| compound | symmetry | functional | result | lab value |
|---|---|---|---|---|
| Co4O(PO4)2Cl | Pmn21 | r2SCAN+U | cell volume per atom 13.5 A^3/atom | - |
| monoclinic SrBe₄O₅ | C2 | a fit to the RPA's screening (on r2SCAN's bands) | reciprocal screening length 1.45 Å⁻¹ | - |
| tetragonal LaRhC₂ | P4₁ | DFT (r2SCAN) | calculated band gap 0.00 eV | - |
| rock salt yttrium bismuthide | - | DFT-PBE | formation energy from the elements -0.92 eV per atom | formation enthalpy -44 kcal/mol (NaCl type) |